Computed values

GeMg$_{3}$O$_{8}$Zn$_{3}$ [C2/m] by r2SCAN-L (remark: doubtful: it includes the strain energy of another functional's geometry) -> formation energy per atom -2.12 eV atom⁻¹